{"compound": "aqueous conversion of [Zr(C9H6NO)(OH)3(H2O)] (distorted octahedral, singlet, ligand bound by 1 phenolic O and 1 ring N) to [Zr(C9H6NO)(OH)3(H2O)2] (octahedral, singlet, ligand bound by 1 phenolic O)", "system": "balanced by liquid water; ligand, in any protonation state: 8-hydroxyquinolinate", "method": "PBE0-D3(BJ)/SMD//B3LYP-D4 with no outer waters", "remark": "not checked against measurements", "standard Gibbs energy change at 25 °C [kJ/mol]": 30.3}